Computed values

1. Zn2CdHgS3Se (Amm2), +2.25% biaxial strain in the (100) plane, other dimensions held: r²SCAN (remark: without LO-TO splitting) highest-frequency Γ mode without LO–TO splitting 280 cm^-1
2. GaAlB2P4 (Amm2), -3% biaxial strain in the (001) plane, other dimensions held: GGA-PBEsol computed E_gap 0.22 eV